{"compound": "Cd4S3Te", "space_group": "Amm2", "method": "r2SCAN+D3(BJ)+SOC", "computed direct band gap [eV]": 0.611}
{"compound": "magnesium lead sulfide Mg2Pb3S5", "space_group": "R-3m", "system": "uniaxial strain ∥ [1-100]: -2%", "method": "DFT (PBEsol)", "remark": "without LO-TO splitting", "maximum zone-center phonon frequency (no LO-TO splitting) [cm-1]": 322}
{"compound": "Nb-Mo compound Nb5Mo3", "space_group": "P4/mmm", "method": "r2SCAN meta-GGA", "V/N [Å^3/atom]": 17}
{"compound": "Ti-Pt compound TiPt2", "space_group": "Cmcm", "method": "OFR2", "computed VBM–CBM gap [eV]": 0.0}
{"compound": "Pb6S3Se2Te", "space_group": "C2/m", "method": "r2SCAN meta-GGA", "lattice parameter along the a axis [Å]": 18.92, "b lattice parameter [Å]": 4.340, "unit-cell parameter c [Å]": 8.681, "theoretical density [g/cm³]": 7.781, "mean nearest-neighbor separation [Å]": 3.010, "∠(a, c) of the conventional cell [°]": 103.3}
{"compound": "iron nickel telluride FeNi2Te4", "space_group": "C2/m", "method": "rMS-RPBEl", "computed VBM–CBM gap [eV]": 0.0}
{"compound": "AlInCdSe3Te", "space_group": "P1", "method": "r2SCAN+D3(BJ)-ATM", "remark": "doubtful: it includes the strain energy of another functional's geometry", "heat of formation [eV per atom]": -0.8}
{"compound": "CdIn4P4S", "space_group": "R3m", "method": "DFT (PBEsol)", "remark": "without LO-TO splitting", "maximum zone-center phonon frequency (no LO-TO splitting) [cm-1]": 326}
{"compound": "barium strontium iodide BaSrI4", "space_group": "R-3m", "method": "vdW-DF3-opt1", "ω_max(Γ) of the simulation cell [cm-1]": 99.11}
{"compound": "potassium magnesium phosphide KMgP", "space_group": "P4/nmm", "method": "AM05", "heat of formation [eV per atom]": -0.7}
{"compound": "Zn2SCl2", "space_group": "P-3m1", "method": "PBEsol+D3", "lowest zone-centre optic mode frequency (negative when imaginary) [cm-1]": 79.93}
{"compound": "Sc-Ru-Tl compound Sc3Ru2Tl", "space_group": "P4/mmm", "method": "PET-OMAD-S (machine-learned potential)", "heat of formation [eV per atom]": -0.5}
{"compound": "Mg-Zn-Ga compound Mg6ZnGa", "space_group": "Pm-3", "method": "PET-OMAD-S (machine-learned potential)", "G_Hill [GPa]": 25.59, "polycrystalline Young's modulus (Hill) [GPa]": 63.31, "C11 [GPa]": 87.95, "C12 [GPa]": 16.24, "C44 [GPa]": 20.36, "νH": 0.237}
{"compound": "GaLi2BSe4", "space_group": "I-4", "system": "in the Li2GaBS4 lattice", "method": "HSE06 hybrid DFT", "computed direct band gap [eV]": 2.849}
{"compound": "In2SbTe", "space_group": "P4/mmm", "method": "WC", "lowest zone-centre optic mode frequency (negative when imaginary) [cm-1]": 23.69}
{"compound": "SrAg4Sb2", "space_group": "R-3m", "system": "+3% uniaxial strain along [11-20]", "method": "r2SCAN+SOC", "average DOS within approximately ±0.2 eV of the Fermi level [states/eV per atom]": 0.110}
{"compound": "Ti-W-Pd compound Ti2WPd", "space_group": "P4/mmm", "method": "r2SCAN meta-GGA", "(ρλ)_ab [10⁻¹⁶ Ω m²]": 9.076, "(ρλ)_c [10⁻¹⁶ Ω m²]": 19.63}
{"compound": "Ba2N2F", "space_group": "C2/c", "system": "biaxial ε∥ = +2%, (001) plane", "method": "r2SCAN meta-GGA", "maximum distance from N to its first-shell neighbors [Å]": 1.285, "strain perpendicular to the (001) plane [%]": -1.234}
{"compound": "magnesium cadmium oxide MgCd4O5", "space_group": "I-4", "system": "uniaxial strain ∥ [001]: -0.75%", "method": "PBEsol0+SOC", "lowest zone-centre optic mode frequency (negative when imaginary) [cm-1]": 86.15}
{"compound": "Mg-Y-Ni-Cu compound MgYNiCu", "space_group": "F-43m", "system": "in the MgScNiCu lattice", "method": "DFT-LDA", "average DOS within approximately ±0.2 eV of the Fermi level [states/eV per atom]": 0.549, "mean magnitude of the group velocity on the Fermi surface [10⁵ m/s]": 5.756, "largest atomic spin magnetic moment [Bohr magnetons]": 0.000}
{"compound": "Te4As3PI4", "space_group": "P3m1", "method": "PET-OMat-S+D3(BJ) (machine-learned potential)", "bulk modulus B [GPa]": 21}
{"compound": "gadolinium tin nitride GdSnN", "space_group": "P4/nmm", "method": "DFT (PBEsol)", "average DOS within approximately ±0.2 eV of the Fermi level [states/eV per atom]": 0.480, "DOS spin polarization near EF [%]": 18.81, "largest atomic spin magnetic moment [Bohr magnetons]": 6.754}
{"compound": "Zn-Zr-Ir-Ni compound ZnZrIrNi", "space_group": "F-43m", "system": "in the MgZrIrNi lattice", "method": "DFT (PBEsol)", "remark": "doubtful", "largest atomic spin magnetic moment [Bohr magnetons]": 0.000}
{"compound": "lutetium zirconium titanium phosphide LuZrTi2P2", "space_group": "I4mm", "system": "biaxial ε∥ = +0.75%, (001) plane", "method": "MACE-MPA-0 (machine-learned potential)", "lowest zone-centre optic mode frequency (negative when imaginary) [cm-1]": 113.9}
{"compound": "MgAlB4", "space_group": "P6/mmm", "system": "1 + 1 superlattice", "method": "CHGNet 0.3.0 (machine-learned potential)", "V/N [Å^3/atom]": 9}
{"compound": "Y-Zr-Ni-Al compound YZrNi4Al2", "space_group": "P-6m2", "system": "in the ScZrNi4Al2 lattice", "method": "HSE12s+SOC", "computed VBM–CBM gap [eV]": 0.0}
{"compound": "Pd3Zn", "space_group": "Pm-3m", "system": "-0.75% biaxial strain in the (001) plane", "method": "WC", "remark": "without LO-TO splitting", "maximum zone-center phonon frequency (no LO-TO splitting) [cm-1]": 231}
{"compound": "Sc4S", "space_group": "R-3m", "system": "at 1 GPa", "method": "LDA (VWN)", "computed VBM–CBM gap [eV]": 0.0}
{"compound": "BeAlSiPN2", "space_group": "Cc", "method": "r2SCAN meta-GGA", "static k value": 11}
{"compound": "Rh-Cu compound RhCu", "space_group": "P4/nmm", "method": "TM", "computed VBM–CBM gap [eV]": 0.0}
{"compound": "potassium scandium sulfide KScS2", "space_group": "P-3m1", "method": "HISS", "ΘD (elastic) [K]": 406.0}
{"compound": "magnesium silver gallium selenide MgAgGaSe3", "space_group": "Cm", "method": "DFT (PBEsol)", "computed VBM–CBM gap [eV]": 0.2}